Calculated properties

GeSi4C5 (space group No. 160), +1.5% isotropic strain within the (0001) plane / DFT (PBE) / directional harmonic mean hole mass ⟨1/mh*⟩⁻¹ 0.636 m_e / E_strain 8.046 meV atom⁻¹ / mean in-plane stress σ∥ (positive = tensile) 7.788 GPa
Ga2Al3As5 (space group No. 160) / DFT (PBEsol) / directional harmonic mean hole mass ⟨1/mh*⟩⁻¹ 0.155 m_e / Hill shear modulus 40.93 GPa / Hill Young's modulus EH 103.0 GPa / C11 133.6 GPa / C12 44.14 GPa
Pb3ZrHf2O9 (space group P4mm) / DFT (PBEsol) / directional harmonic mean hole mass ⟨1/mh*⟩⁻¹ 0.570 m_e
Li2SrGeS4 (space group No. 121), (001) plane strained biaxially by +1.6%, remaining dimensions unchanged / GLLB-SC / directional harmonic mean hole mass ⟨1/mh*⟩⁻¹ 0.841 m_e
Ba2LaSbS6 (space group No. 225) / DFT (PBE) / directional harmonic mean hole mass ⟨1/mh*⟩⁻¹ 0.635 m_e
Na2PtH4 (space group No. 139) / DFT (PBE) / directional harmonic mean hole mass ⟨1/mh*⟩⁻¹ 2.464 m_e
GaAlP2 (space group No. 115), -1.6% isotropic strain within the (100) plane / RPBE+D3 / directional harmonic mean hole mass ⟨1/mh*⟩⁻¹ 0.290 m_e / E_strain 5.962 meV atom⁻¹ / mean in-plane stress σ∥ (positive = tensile) -2.874 GPa
Ca2OF2 (space group No. 65) / DFT (PBEsol) (remark: doubtful) / directional harmonic mean hole mass ⟨1/mh*⟩⁻¹ 2.550 m_e
Pb2SSe (space group No. 129), (001) plane strained biaxially by +1.5%, remaining dimensions unchanged / DFT (r2SCAN) / directional harmonic mean hole mass ⟨1/mh*⟩⁻¹ 0.162 m_e / E_strain 5.458 meV atom⁻¹ / mean in-plane stress σ∥ (positive = tensile) 2.035 GPa
tetragonal perovskite PbTiO3, -1.5% axial strain in the [001] direction / GLLB-SC / directional harmonic mean hole mass ⟨1/mh*⟩⁻¹ 0.541 m_e
AlCl3, sheet / GLLB-SC (remark: doubtful) / directional harmonic mean hole mass ⟨1/mh*⟩⁻¹ 1.516 m_e
Y2ScInN4 (space group No. 10) / DFT (PBE) / directional harmonic mean hole mass ⟨1/mh*⟩⁻¹ 0.417 m_e
Sn4AsF4Cl (space group No. 8) / MS2 / directional harmonic mean hole mass ⟨1/mh*⟩⁻¹ 0.421 m_e
moschelite (HgI) (space group I4/mmm) / LAK / directional harmonic mean hole mass ⟨1/mh*⟩⁻¹ 0.611 m_e
MgCdZnSe3 (space group P3m1), on the lattice of MgCdZnS3 / PBE+D3(BJ) / directional harmonic mean hole mass ⟨1/mh*⟩⁻¹ 0.330 m_e
wurtzite ZnSe, +3% isotropic strain within the (0001) plane / DFT (PBE) / directional harmonic mean hole mass ⟨1/mh*⟩⁻¹ 0.204 m_e / E_strain 13.72 meV atom⁻¹ / mean in-plane stress σ∥ (positive = tensile) 3.131 GPa [expt.: unstrained ZnSe (phase not stated): hole mass = 0.6 m_e (300 K, zincblende and wurtzite not distinguished)]
NaLiB2O4 (space group No. 82), under 4.5 GPa / DFT (PBE) (remark: doubtful) / directional harmonic mean hole mass ⟨1/mh*⟩⁻¹ 3.284 m_e
ZrHfO4 (space group No. 115), under 3 GPa / DFT (PBE) (remark: doubtful) / directional harmonic mean hole mass ⟨1/mh*⟩⁻¹ 1.605 m_e
GeSiO4 (space group C2221) / r2SCAN+rVV10 (remark: doubtful) / directional harmonic mean hole mass ⟨1/mh*⟩⁻¹ 5.186 m_e
wurtzite CdTe (space group P63mc) / DFT (PBEsol) / directional harmonic mean hole mass ⟨1/mh*⟩⁻¹ 0.169 m_e / Hill shear modulus 14.10 GPa / Hill Young's modulus EH 38.04 GPa / C11 61.85 GPa / C12 34.70 GPa [expt.: CdTe (F-43m): shear modulus = 14 GPa (polycrystal, 298 K); CdTe (zincblende, F-43m): hole mass = 0.66 m_e, Young's modulus = 37 GPa]
WMo3S4Se4 (space group No. 156), -1% isotropic strain within the (0001) plane / r2SCAN+rVV10 / directional harmonic mean hole mass ⟨1/mh*⟩⁻¹ 1.047 m_e
ScAlO3 (space group R3c) / LAK / directional harmonic mean hole mass ⟨1/mh*⟩⁻¹ 1.143 m_e
Zr2Sn2S7Se (space group No. 156), under 1 GPa / PBE+D3(BJ) / directional harmonic mean hole mass ⟨1/mh*⟩⁻¹ 0.303 m_e
perovskite KTaO3 / vdW-DF (remark: doubtful) / directional harmonic mean hole mass ⟨1/mh*⟩⁻¹ 1.556 m_e